{"compound": "amorphous SiO₂ surface bearing 4.1 OH groups per nm²", "system": "reaction O-H* + MoCl5 → O-MoCl4* + HCl at a full inhibitor layer of (tert-butyl)(dimethylamino)dimethylsilane (bound by SiMe2(tBu)(NMe2) + H* → SiC6H15* + C2H7N; 2.1 per nm²), less one molecule per cell,, 1.45 nm² cell", "method": "rev-vdW-DF2//r²SCAN+rVV10", "remark": "not checked against measurements; one patch of a glass that a learned potential made; the slab has a lower form", "apparent barrier (transition state vs. separated reactants) [eV]": 0.27, "activation energy from the adsorbed state [eV]": 0.86, "shift of the transition-state energy by the inhibitor, inhibited less uninhibited surface, each at its best site [eV]": 0.58, "reaction energy with the products still adsorbed, referenced to the separated reactants [eV]": -0.29, "overall reaction energy, separated reactants to separated products [eV]": 0.19}